- R-Nb₂O₅, under biaxial strain of +2% in the (010) plane: DFT-PBEsol hole eff. mass (directional harmonic avg.) 1.995 m_e, ΔE vs. the undeformed cell 8.433 meV atom⁻¹, avg. in-plane stress (+ = tension) 4.884 GPa
- BSSe (P-1): rVV10 hole eff. mass (directional harmonic avg.) 0.732 m_e, Hill shear modulus 10.00 GPa, Hill-averaged Young's modulus 25.15 GPa, Poisson's ratio from the Hill-averaged bulk and shear moduli 0.258
- FeNi₂O₆Ta (R3): AM05 hole eff. mass (directional harmonic avg.) 2.233 m_e, largest local spin magnetic moment μ_spin 3.828 μB
- O₂Ti(B) (C2/m), +1% [100] uniaxial strain, lateral dimensions fixed: DFT-r2SCAN (remark: doubtful) hole eff. mass (directional harmonic avg.) 3.914 m_e [experimental value: unstrained TiO2 (anatase, I41/amd): hole mass 0.8 m_e (298 K)]
- Br₂ClTl₃ (P-3m1): DFT-PBEsol (remark: doubtful) hole eff. mass (directional harmonic avg.) 0.369 m_e
- ordered ZnS₀.₅Se₀.₅ (Cm): DFT-PBEsol hole eff. mass (directional harmonic avg.) 0.370 m_e
- ordered BeHg₀.₅Zn₀.₅Te₀.₅Se₁.₅ (Cm), under biaxial strain of +1.6% in the (001) plane: DFT-r2SCAN hole eff. mass (directional harmonic avg.) 0.361 m_e, ΔE vs. the undeformed cell 3.808 meV atom⁻¹, avg. in-plane stress (+ = tension) 1.691 GPa
- C6H7N3O3 (P21/c): N12 (remark: doubtful) hole eff. mass (directional harmonic avg.) 5.578 m_e
- Be₂Mg₃Se₂Te₃ (R3m), lattice fixed to that of Be₂Cd₃Se₂Te₃: MGGAC hole eff. mass (directional harmonic avg.) 0.592 m_e
- Ba6SbP5 (P31m): DFT-r2SCAN (remark: doubtful: two programs disagree under PBEsol) hole eff. mass (directional harmonic avg.) 0.692 m_e
- ordered Mg₀.₂₅Zn₀.₇₅S₀.₅Se₀.₅ (Cmm2): HLE17 hole eff. mass (directional harmonic avg.) 0.531 m_e
- ClGeH₃ (Cmc2₁), under an applied pressure of 4 GPa: r²SCAN+D3(BJ)-ATM (remark: doubtful) hole eff. mass (directional harmonic avg.) 0.975 m_e
- Rb2CdTiO4 (I-4): DFT (LDA) (remark: doubtful) hole eff. mass (directional harmonic avg.) 3.078 m_e
- HISTi (R3m): DFT (LDA) hole eff. mass (directional harmonic avg.) 1.496 m_e
- hexagonal CdS, +0.5% uniaxial strain parallel to [1-100]: rSCAN hole eff. mass (directional harmonic avg.) 0.424 m_e [experimental value: unstrained CdS (P63mc): hole mass 0.8 m_e (density-of-states)]
- BeCd₆Te₇ (R3): r²SCAN-L hole eff. mass (directional harmonic avg.) 0.246 m_e